| Compound | Space group | System | Functional | Result |
|---|---|---|---|---|
| Hg2Mo2O7 | P-1 | K substituting for Hg (site 2 of 2), 1 in 8 | DD-r2SCANH | theoretical energy gap between occupied and unoccupied states 1.818 eV; cell spin magnetic moment 1 μ_B; largest local spin magnetic moment μ_spin 0.414 μ_B |
| monoclinic Ge3Sb2Se2Te4 | No. 8 | - | HSE06 | theoretical energy gap between occupied and unoccupied states 0.198 eV; theoretical width of the largest electronic gap close to E_F 0.209 eV |
| triclinic rubidium hydrogen selenate | No. 1 | substitutional fluorine on the oxygen site (site 5 of 12), 4.17% F doping | DD-PBE0 | theoretical energy gap between occupied and unoccupied states 5.087 eV; cell spin magnetic moment 1 μ_B; largest local spin magnetic moment μ_spin 0.237 μ_B |
| TiI2O7 | Cmc21 | neutral I vacancy, 40-atom cell | PBEsol | theoretical energy gap between occupied and unoccupied states 0.882 eV |
| Hf4S5Te3 | Pm | neutral Hf interstitial, 24-atom cell | TM | theoretical energy gap between occupied and unoccupied states 0.000 eV |
| cubic GdCu4In | No. 216 | substitutional hafnium on the gadolinium site, 1 out of 4 | PBEsol+SOC | theoretical energy gap between occupied and unoccupied states 0.000 eV |
| monoclinic ordered Sn0.0625Ge0.1875Si0.75 | No. 8 | - | GFN1-xTB (tight binding) | theoretical energy gap between occupied and unoccupied states 0.000 eV |
| rhombohedral Na3InCl6 | No. 146 | neutral chlorine self-interstitial, 30 atoms per supercell | TASK | theoretical energy gap between occupied and unoccupied states 1.346 eV |